When vacancy-assisted diffusion of substitutional N on O sites in rhombohedral LiTaO$_3$ (1+ charge state) is calculated with DFT-HSE06, the barrier to migration along the (0 0 1) plane is 1.86 eV and the highest transition-state energy among solute hops is 1.86 eV.
When Ag interstitial migration in zinc-blende AlAs (1+ charge state) is calculated with DFT-HSE06, the E$_m$ (3D) is 0.34 eV.
When Ni interstitial migration in wurtzite GaN (2+ charge state, unpaired electrons: 2) is calculated with RPA+ on r2SCAN's orbitals (remark: this method missed its lab check), the hopping barrier within the (0 0 1) plane is 1.61 eV.
When Ca interstitial migration in zinc-blende GaSb (2+ charge state) is calculated with DFT-r2SCAN, the E$_m$ (3D) is 1.49 eV.
When vacancy-assisted diffusion of substitutional Sc on B sites in zinc-blende BAs (3- charge state) is calculated with DFT-HSE06, the E$_m$ (3D) is 3.63 eV.
We ran DFT-r2SCAN on In interstitial migration in β-Si$_3$N$_4$ (1+ charge state) (remark: this method missed its lab check) and found that its [0 0 1] migration barrier is 0.05 eV.
When Fe interstitial migration in ordered crystalline InGaZnO$_4$ (2+ charge state, unpaired electrons: 4) is calculated with DFT-r2SCAN (remark: this method missed its lab check), the [0 1 0] migration barrier is 0.64 eV.
When Cl migration by the interstitial mechanism in SiC (3C, charge +1) is calculated with RPA+ on r2SCAN's orbitals (remark: this method missed its lab check), the E$_m$ (3D) is 1.74 eV.
We ran DFT-HSE06 on Ar interstitial migration in hexagonal BN (neutral charge state) and found that its barrier to migration along the (0 0 1) plane is 0.06 eV.
When Ti interstitial migration in rock-salt MgO (4+ charge state) is calculated with DFT-HSE06 (remark: In r2SCAN another form that isn't compact lies up to 0.3 eV below the one that the barrier counts from), the E$_m$ (3D) is 2.42 eV.
When vacancy-mediated O self-diffusion in rynersonite (CaTa$_2$O$_6$) (ion charge: -2, path: the easiest) is calculated with HSE06 on a learned potential's paths, the activation barrier for hopping is 0.96 eV.
We ran CCSD(T) embedded in RPA+ on F migration by the interstitial mechanism in Al2O3 (corundum, charge +1) (remark: At the highest saddle the closed shell isn't the lowest electronic state; The program warned of gap_may_close; A doubles amplitude reaches 0.22, so one determinant may be a poor start; this method missed its lab check) and found that its hopping barrier within the (0 0 1) plane is 2.37 eV.
We ran RPA+ on HSE06's orbitals on N interstitial migration in diamond-cubic Ge (1- charge state) (remark: At the lowest form or the saddle a carrier is only weakly bound, and spreads over much of the supercell; HSE06's gap at that k-point is only 0.19 eV in one structure, and the RPA is unsure at small gaps; The program warned of excitonic_instability and gap_may_close) and found that its E$_m$ (3D) is 0.78 eV.
When Fe migration by the interstitial mechanism in Ga2O3 (β-phase, charge +3, unpaired electrons: 5) is calculated with RPA+ on HSE06's orbitals (remark: this method missed its lab check), the [0 1 0] migration barrier is 0.67 eV.
We ran DFT-HSE06 on Cu migration by the interstitial mechanism in CaF2 in Fm-3m (fluorite-type, charge +1) and found that its E$_m$ (3D) is 1.51 eV.
We ran DFT-HSE06 on vacancy-assisted diffusion of substitutional Al on Cd sites in zinc-blende CdTe (1- charge state) (remark: this method missed its lab check) and found that its E$_m$ (3D) is 1.77 eV.